Simulation summary

Crystal, Space group, Method, Nearest neighbours (Li–Rh) [Å], Nearest neighbours (Rh–Rh) [Å]
Rh3Li, Imm2, DFT (r2SCAN), 2.56, 2.61